First-principles data

Q: What does PBEsol give for a (110) slab of Ni$_2$MoGe$_3$ (No. 26) (9.8 Å film)?
A: The surface energy σ is 2.02 J/m².

Task: estimate the rev-vdW-DF2 result for a (100) slab of Ti$_2$Zn$_5$Si (No. 55) (5.5 Å film) (remark: doubtful: it includes the strain energy of another functional's geometry).
Answer: surface energy σ 1.93 J/m²

Task: estimate the PBEsol result for the (010) surface of BaFeN3 (C2/m) (6.6 Å film).
Answer: surface energy σ 0.50 J/m²

Task: estimate the PBEsol result for a (11$\bar{2}$0) slab of Ta$_2$AlC (No. 160) (9.2 Å film).
Answer: surface energy σ 3.10 J/m²

Q: What does HISS give for a (100) slab of orthorhombic perovskite scandium aluminate (7.8 Å film) (remark: doubtful: it includes the strain energy of another functional's geometry)?
A: The surface energy σ is 1.87 J/m².

Q: What does PBEsol give for a (100) slab of FrNa$_2$SbS$_4$ (No. 121) (7.3 Å film)?
A: The surface energy σ is 0.23 J/m².

Q: What does PBEsol give for the (110) surface of YGe3 (Cmcm) (7.8 Å film)?
A: The surface energy σ is 1.24 J/m².

Q: What does HSEsol+SOC give for the (110) surface of TaNi2Al (Fm-3m) (6.3 Å film) (remark: doubtful: it includes the strain energy of another functional's geometry)?
A: The surface energy σ is 2.44 J/m².